DFT results

According to r²SCAN ΔSCF on r²SCAN+rVV10 geometries, a C atom (in a molecule with no bond to the surface; bonded to H, O and C) of intact adsorbed butanal on amorphous SiO2 surface with OH at an areal density of 4.1 nm⁻² (at a coverage of 0.69/nm²) (remark: its lab check passed, but had no case like this; one small patch, and a learned potential made the glass; the surface is metastable, as it has a lower form; at best metastable, as a reacted form is lower; less sure, as electrons probably drifted into a level that the hole pulls down) has a core-level C 1s binding energy (from the vacuum level of the adsorbate-free surface, calibrated to one measured line) of 293.86 eV.

According to r²SCAN ΔSCF on r²SCAN+rVV10 geometries, a C atom (in C5H7O; bonded to O and 2 C) of reacted acetylacetone (enol) (split into C5H7O (on Si) and OH (on Si)) on bare Si(100) in the p(2×2) buckled-dimer reconstruction (at a coverage of 0.85/nm²) (remark: other products may be lower; less sure, as electrons probably drifted into a level that the hole pulls down) has a core-level C 1s binding energy (from the vacuum level of the adsorbate-free surface, calibrated to one measured line) of 291.31 eV.

At the HSE06 ΔSCF on r²SCAN+rVV10 geometries level, a C atom (bonded to 3 H and C; one of 4 alike) of gaseous tetraethyltin (SnEt4) (molecule in isolation) shows a core-level C 1s binding energy (from the vacuum level, calibrated to one measured line) of 290.36 eV and a core-level C 1s binding-energy shift (relative to C bonded to 4 H in gaseous CH4) of -0.48 eV.

At the r²SCAN ΔSCF on r²SCAN+rVV10 geometries level, a C atom (bonded to 3 H and C) of intact adsorbed HexSH on bare (110)-oriented molybdenum surface (at a coverage of 0.89/nm²) (remark: its lab check passed, but had no case like this; at best metastable, as a reacted form is lower; the hole is probably overscreened in this small cell) shows a core-level C 1s binding energy (from the Fermi level, calibrated to one measured line) of 285.02 eV.

According to PBEsol ΔSCF on r²SCAN+rVV10 geometries, a C atom (bonded to 2 H, C and Ga, and to Hf of the surface) of intact adsorbed GaEt3 on hydroxylated (-111) face of monoclinic-phase HfO2 bearing 2.3 terminal and 2.3 bridging OH groups per square nanometer (at a coverage of 0.76/nm²) (remark: its lab check passed, but had no case like this) has a core-level C 1s binding energy (from the vacuum level of the adsorbate-free surface, calibrated to one measured line) of 288.37 eV.

At the HSE06 ΔSCF on r²SCAN+rVV10 geometries level, a C atom (in C4F6; bonded to 2 C and F; one of 2 alike) of reacted hexafluorobutadiene (inserted into a surface Ge-Si bond) on H/Si0.5Ge0.5(100)-(2×1) with two H per dimer, one on each atom (at a coverage of 0.82/nm²) (remark: its lab check passed, but had no case like this; one random arrangement of the alloy; other products may be lower; less sure, as electrons probably drifted into a level that the hole pulls down) shows a core-level C 1s binding energy (from the vacuum level of the adsorbate-free surface, calibrated to one measured line) of 291.97 eV.

At the PBEsol ΔSCF on r²SCAN+rVV10 geometries level, a C atom (in C7H18NSi, which has no bond to the surface; bonded to 3 H and Si; C-Si 1.87 Å) of reacted trimethyl(pyrrolidino)silane (turned into C7H18NSi (with H from the slab, with no bond to the surface)) on TiN(111) slab capped by a complete O plane in place of the next N plane, with one O–H bond per three capping O atoms (at a coverage of 1.08/nm²) (remark: its lab check passed, but had no case like this; an idealized termination; other products may be lower; a charge-transfer final state, so the main line may lie higher) shows a core-level C 1s binding energy (from the Fermi level, calibrated to one measured line) of 286.15 eV.

According to RPBE ΔSCF on r²SCAN+rVV10 geometries, a C atom (bonded to H and 2 C, and to 2 W of the surface) of intact adsorbed hexafluoroacetylacetone (enol) on bare (110)-oriented tungsten surface (at a coverage of 0.88/nm²) (remark: its lab check passed, but had no case like this) has a core-level C 1s binding energy (from the Fermi level, calibrated to one measured line) of 284.52 eV.

At the r²SCAN ΔSCF on r²SCAN+rVV10 geometries level, a C atom (bonded to 3 H and N, and to Rh of the surface) of intact adsorbed Ta(NMe2)5 on bare Rh(111) (coverage 1.01 per nm²) (remark: its lab check passed, but had no case like this; at best metastable, as a reacted form is lower) shows a core-level C 1s binding energy (from the Fermi level, calibrated to one measured line) of 285.22 eV.

At the PBEsol ΔSCF on r²SCAN+rVV10 geometries level, a C atom (bonded to 3 H and C; one of 2 alike) of intact adsorbed AlMe2(OiPr) on bare (0001)-oriented ruthenium surface (at a coverage of 0.99/nm²) (remark: its lab check passed, but had no case like this; at best metastable, as a reacted form is lower) shows a core-level C 1s binding energy (from the Fermi level, calibrated to one measured line) of 284.67 eV.

According to HSE06 ΔSCF on r²SCAN+rVV10 geometries, a C atom (bonded to 3 H and C) of intact adsorbed EtOH on clean GaAs(110) surface (at a coverage of 0.74/nm²) (remark: its lab check passed, but had no case like this) has a core-level C 1s binding energy (from the vacuum level of the adsorbate-free surface, calibrated to one measured line) of 290.43 eV.

At the PBEsol ΔSCF on r²SCAN+rVV10 geometries level, a C atom (in C3H7AlO; bonded to H, O and 2 C) of the adsorbed product of the step O-H* + O-AlMe(OiPr)* → (O)2Al(OiPr)* + CH4 (earlier: AlMe2(OiPr) monomer binds at O-H and loses Me as CH4) on hydroxylated alpha-phase Al2O3 (0001) with 15.3 × 10¹⁴ bridging OH groups per cm² (at a coverage of 0.73/nm²) (remark: its lab check passed, but had no case like this; the product may have lower forms) shows a core-level C 1s binding energy (from the vacuum level of the adsorbate-free surface, calibrated to one measured line) of 290.75 eV.